r²SCAN gives Bi3 S2 Sb3 Se4 Te3 (P1) a directional harmonic mean hole mass ⟨1/mh*⟩⁻¹ of 0.862 m0.
PET-OMat-S (machine-learned potential) predicts that a substitutional manganese impurity at the copper site (Mn_{Cu}) (site 1 of 4) in ζ-Cu10Sn3 (P63/m) (on 1 of 20 sublattice sites) has a substitution energy E_sub of 0.37 eV.
HSE predicts that Sb4SeTe5 (Imm2) (remark: doubtful: it includes the strain energy of another functional's geometry) has a ΔHf of 0.06 eV/atom.
r²SCAN predicts that Al2 Rh1 Ru1 (110) (Fm-3m) (4.2 Å thick) (remark: doubtful) has a DOS near EF (about ±0.2 eV) of 0.858 states/eV per atom.
r²SCAN predicts that a substitutional scandium impurity at the palladium site (Sc_{Pd}) (site 1 of 2) in D022 NbPd3 (I4/mmm) (on 1 of 27 sublattice sites) has a lattice parameter a of 3.924 Å, a unit-cell edge length c of 8.019 Å, an average distance from the dopant site to its 12 nearest neighbors of 2.828 Å and a change in cell volume per atom of 1.101 %.
OFR2 gives WAs2 (C2/m) a DOS near EF (about ±0.4 eV) of 0.406 states/eV per atom.
SOGGA11 gives a substitutional copper impurity at the aluminum site (Cu_{Al}) (next to 6 Al and 6 Co) in Al5 Co2 (P63/mmc) (on 1 of 20 sublattice sites) a DOS near EF (about ±0.4 eV) of 0.426 states/eV per atom.
SevenNet-0 (machine-learned potential) predicts that the (001) surface of Ni5Ga6 (Immm) (11.9 Å film) has a γ_surf of 0.82 J/m2.
GGA-PBEsol gives Co3 Cu6 Ni4 Rh1 (Pm) a DOS near EF (about ±0.4 eV) of 0.965 states/eV per atom, a degree of spin polarisation around EF of -51.56 %, a largest on-site spin moment of 1.594 μ_B and an excess enthalpy over a mechanical mixture of R-3m Co2Ni2Cu3 and R-3m Rh2Ni2Cu3 of 1.366 meV atom⁻¹.
r²SCAN gives Pt1 Rh4 Ru5 (Pm) a lattice parameter a of 2.707 Å, a b-axis length of 4.303 Å and a unit-cell edge length c of 11.90 Å.
HISS+SOC gives a sheet of Te2 W1 (P-6m2) (1 layer thick) a VBM depth below vacuum of 4.67 eV.
r²SCAN gives C2 P1 S3 Y6 (010) (C2/m) (11.3 Å thick) a γ_surf of 1.91 J/m2.